DFT results

Within DFT (r2SCAN), F on O's site in rutile SnO2 in P42/mnm (charge +1) (remark: such values missed their lab check, which had only other elements) is found to have an initial-state ΔE_B(Sn 3d), defective minus perfect crystal, for a single atom 2.2 Å from the defect centre (lower signed value of 2 site types there) of 0.65 eV and a tin 3d initial-state chemical shift in binding energy, referenced to the perfect lattice and averaged over the 2 atoms in the higher-valued of 2 distinct sets lying 2.2 Å from the centre of the defect of 0.74 eV.
An In substitutional on Sn (In_{Sn}) in romarchite (SnO) (charge -1) was studied in DFT (r2SCAN) (remark: such values missed their lab check, which had only other elements), where its initial-state Sn 3d core-level binding energy shift relative to the pristine crystal, averaged over 4 atoms at 3.6 Å from the defect center (lower value of 2 inequivalent site types at that distance) equals -0.24 eV, its tin 3d initial-state chemical shift in binding energy, referenced to the perfect lattice and averaged over the 4 atoms in the higher-valued of 2 distinct sets lying 3.6 Å from the centre of the defect equals -0.15 eV and its ΔE_B(Sn 3d) relative to the perfect crystal (initial state, mean of 3 atoms 3.8 Å from the defect centre) equals -0.23 eV.